First-principles data

[r2SCAN] trigonal CuLuSe2 in No. 156: m*_DOS,e = 3.104 m_0, lightest principal electron mass = 0.489 m_0, heaviest principal electron mass = 7.433 m_0, interband spacing to the next-higher band at the electron band edge = 1.69 eV, hole density-of-states effective mass = 1.224 m_0, lowest hole effective mass in any crystal direction = 0.68 m_0
[r2SCAN] rhombohedral BiTlS2 in No. 166: computed smallest direct gap = 0.72 eV [experiment: band gap = 0.4 eV]
[r2SCAN] orthorhombic Pt2Ca2Ge in No. 71: computed band gap Eg = 0.00 eV
[a learned potential, harmonic, on a structure that the potential relaxed and DFT didn't] KSrLaO3 in Imm2: lowest zone-center optical phonon frequency (MLIP, imaginary shown as negative) = 102 cm-1, highest zone-centre mode wavenumber from an ML force field neglecting LO/TO splitting = 423 cm-1, lowest cell-doubling zone-boundary phonon frequency (MLIP, imaginary modes shown as negative) = 53 cm-1, largest imaginary phonon frequency from a machine-learning potential (given as negative, 0 if none) = 0 cm-1, highest phonon wavenumber calculated with a machine-learning force field = 495 cm-1, average phonon frequency from a machine-learning interatomic potential = 229 cm-1
[r2SCAN] tetragonal ordered Hg0.5Cd0.5S2C2N2 in No. 82: optical dielectric constant = 3.43, lowest optical phonon frequency at Γ = 29 cm-1, ω_max(Γ) with LO–TO splitting = 2204 cm-1
[r2SCAN+rVV10] trigonal GaSrLiH6 in No. 163: E_form = -0.26 eV atom⁻¹
[PBEsol] CaRu2P2 in I4/mmm: resistivity ρ at 300 K = 15.6 μΩ cm
[r2SCAN] tetragonal ordered HgSe0.5S0.5 in No. 115: p-type PF_max (best axis, 300 K, τ = 10 fs) = 11.5 μW/(cm K²), inertial (conductivity) effective mass at room temperature with 10²⁰ holes/cm³ = 0.76 m_0, two-signed Seebeck coefficient S (T = 300 K) = -49 μV/K, p-type Nv*K* at room temperature and a carrier density of 10²⁰ cm⁻³ = 2.7, intrinsic Seebeck coefficient S at room temperature (consensus of both scattering models) = -50 μV/K
[HSE06] Hg2Ta2O7 in Fd-3m: computed band gap Eg = 2.09 eV [experiment: band gap = 1.8 eV (n-type electrode)]
[r2SCAN] Ruddlesden–Popper Ta2SrLi2O7 in No. 139 (remark: or more): heaviest principal electron mass = 50 m_0
[r2SCAN] orthorhombic Ir5Lu6Li25 in No. 25: volume = 19.8 Å^3/atom
[r2SCAN+rVV10] trigonal InLiTe2 in No. 156: computed band gap Eg = 0.71 eV [experiment: InLiTe2 (chalcopyrite, I-42d): band gap = 1.46 eV]
[phonons at Γ and the response to a field (r2SCAN+rVV10)] monoclinic SiBrCl in No. 11, temperature: 300, carriers: holes, doping: 19: zero-frequency dielectric constant ε(0) given to AMSET = 4.2, effective polar optical phonon energy = 22 meV
[r2SCAN] Ta4Cu3 in P6/mmm, no spin: volume = 15.1 Å^3/atom
[r2SCAN+rVV10] cubic Sc2MgTe4 in No. 227: hole effective mass in the heaviest direction = 0.57 m_0, VB1–VB2 splitting at the VBM = 0.00 eV, minimum CB to CB+1 separation ΔE_min around the CBM = 0.34 eV, smallest energy separation to the next band among states near the valence band maximum = 0.00 eV, n-type Nv*K* = 0.9
[r2SCAN+rVV10] AgAsSe in R-3m: volume = 24.3 Å^3/atom